Within PBEsol, a (010)-oriented surface of Co-Ni-Ru compound CoNiRu (Imm2) (slab thickness = 3.5 Å) is found to have an average nearest-neighbor distance of 2.380 angstrom, a film thickness measured between the outermost atomic centers of 1.802 angstrom and a shortest interatomic distance of 2.377 angstrom.

As substituting for O (site 1 of 2) in ScAlO3 perovskite (Pnma) (4.17% As) was studied in PBE, where its a equals 5.346 angstrom, its b lattice parameter equals 7.415 angstrom, its length of lattice vector c equals 5.084 angstrom, its mean dopant–neighbour distance over the 4 closest atoms equals 2.417 angstrom and its volume change per atom equals 5.430 %.